1. NH<sub>3</sub> adsorbed on single-layer MoSe<sub>2</sub> without a substrate, adsorbed without dissociation, 0.66/nm²: RPBE-D3//r2SCAN+rVV10 (remark: not checked against measurements) adsorption energy (negative if bound) -0.16 eV
2. amorphous SiO<sub>2</sub> containing one OH for every six silicon atoms (simulated as Si<sub>36</sub>O<sub>75</sub>H<sub>6</sub>), one triplet O2 molecule, at the bottleneck of one simulation cell, in a ring of 11 Si and 11 O, centered 1.69 Å from the nearest atom of the unperturbed glass, shortest O–O contact 2.45 Å: transition-state theory on r2SCAN+rVV10 (remark: not checked against measurements; the glass is a bond-switching model; the search can miss sites where the gas takes an electron or reacts; uncertain by an order of magnitude or more; a real film may be far more permeable) log10 of the permeability in mol/(m s Pa) (that cell's, dilute gas, 25 °C) -29.4, log10 of the permeability in mol/(m s Pa) (that cell's, dilute gas, 200 °C) -24.2, log10 of the permeability in mol/(m s Pa) (that cell's, dilute gas, 400 °C) -21.5
3. Si(111) with every top Si atom bearing a single Cl, etch step (*Si)3SiCl + Cl2(g) → (*Si)2SiCl2 + *SiCl (Cl2 breaking the Si-Si back bond), lateral cell area of 1.15 nm²: rev-vdW-DF2//r2SCAN+rVV10 (remark: not checked against measurements; an adsorbed atom ends beneath the surface) reaction energy (from the separated reactants to the product, at the best site found) 0.54 eV
4. Si2N2O (space group Cmc21), C on N's site next to a vacancy of O, charge +1, atom: N with 3 Si at 1.65 to 1.77 Å, 2.7 Å from the defect: r2SCAN meta-GGA Bader charge of N (ground state) -2.28 e, change in the Bader charge of N (from the perfect crystal) 0.03 e